First-principles data

Ni2V2O7 in C2/c, on the lattice of Zn2V2O7 by r²SCAN -> net spin moment 0.36 μB/atom
BaCu2GeS4 in I-42m by r²SCAN -> median optical transition energy 5.565 eV
LiF2H in R-3m by GGA-PBEsol -> computed smallest direct gap 8.299 eV
51R-SiC in R3m, +2.4% uniaxial strain along [0001] by GFN1-xTB (tight binding) -> me* 0.60 mₑ; vs experiment: unstrained SiC (phase not stated): electron mass = 0.6 m_e